| Crystal | System | Theory | Spontaneous polarization Ps (half the switched charge along c) [μC cm⁻²] | Average displacement of the anions with respect to the cations [Å] | Path-averaged dynamical charge of the anion [e] |
|---|---|---|---|---|---|
| Sc-doped wurtzite GaN with Sc on 41.7% of cation sites | (0001) film at +3% biaxial strain, one quasi-random Ga28Sc20N48 cell, uniform polarization reversal through the layered hexagonal structure | r2SCAN+rVV10 | 90.0 | 0.883 | -3.22 |